First-principles data

Q: What does r²SCAN+rVV10 give for a-Ge–As–Se (18 at.% Ge, 40 at.% As and 42 at.% Se) (remark: a learned potential made the glass; its conductivities tend to be high)?
A: The 300 K min. thermal conductivity (Cahill-Pohl) is 0.31 W/(m·K), the κ_min (Cahill-Pohl, high-T limit) is 0.31 W/(m·K), the longitudinal speed of sound is 2.47 km s⁻¹ and the shear wave velocity is 1.35 km s⁻¹.

Task: estimate the r²SCAN+rVV10 result for a-ZnGaWOx (Zn:Ga:W = 60:20:20) (remark: a learned potential made the glass).
Answer: 300 K min. thermal conductivity (Cahill-Pohl) 0.84 W/(m·K), κ_min (Cahill-Pohl, high-T limit) 0.91 W/(m·K), longitudinal speed of sound 4.39 km s⁻¹ and shear wave velocity 2.23 km s⁻¹